Simulation summary

Compound & Symmetry & Theory & Average Hf Bader charge [e] & Average V Bader charge [e] & Average Sn Bader charge [e] & Average Sb Bader charge [e] \\
\hline
Hf₁₀Sb₄SnV & I422, no. 97 & r2SCAN meta-GGA & 0.91 & -0.58 & -1.82 & -1.68 \\